Computed values

compound, case, functional, remark, result
clean TiN(100) surface, "reaction Ru(tmm)(CO)3 → Ru(tmm)(CO)2* + CO* (Ru(tmm)(CO)3 = tricarbonyl(trimethylenemethane)ruthenium) at a full inhibitor layer of isopropanol (bound by iPrOH → C3H7O* + ½ H2; 5.0 per nm²), less one molecule per cell,, 1.78 nm² cell, gas at 10 Pa", transition-state theory on r²SCAN+rVV10, "not checked against measurements; from a constrained structure, not a true saddle; its electronic state is in doubt; the product can fall back, so it assumes a further step that takes 1 s; the top may be a constrained point on the way into the layer; with estimated vibrations", "log10 of the net rate per site in s⁻¹, ignoring competing reactions (150 °C) -17.5; log10 of the net rate per site in s⁻¹, ignoring competing reactions (250 °C) -16.7; log10 of the net rate per site in s⁻¹, ignoring competing reactions (350 °C) -16.2"
a-HfO₂ (F coverage: 6.7 nm⁻²), "reaction [C4H9S]* + Ru(tmm)(CO)3 → [C4H9S]Ru(tmm)(CO)2* + CO (Ru(tmm)(CO)3 = tricarbonyl(trimethylenemethane)ruthenium) at a full inhibitor layer of butanethiol (bound by BuSH + F* → C4H9S* + HF; 4.2 per nm²), less one molecule per cell,, 1.19 nm² cell, gas at 10 Pa", transition-state theory on optB88-vdW//r²SCAN+rVV10, not checked against measurements; an unconfirmed saddle; one patch of a glass that a learned potential made; the separated products may be too high; the slab has a lower form; with estimated vibrations, "log10 of the net rate per site in s⁻¹, ignoring competing reactions (150 °C) -12.9; log10 of the net rate per site in s⁻¹, ignoring competing reactions (250 °C) -10.6; log10 of the net rate per site in s⁻¹, ignoring competing reactions (350 °C) -9.1"
bare Ru(0001), "reaction Ni(dmap)2 → Ni(dmap)* + dmap* (Ni(dmap)2 = bis(1-dimethylamino-2-propoxo)nickel), 1.57 nm² cell", optB88-vdW//r²SCAN+rVV10, r2SCAN+rVV10 missed its lab check on barriers; the adsorbed molecule has a nearly broken bond; the saddle may be that of another motion, activation barrier (from the adsorbed state) -0.03 eV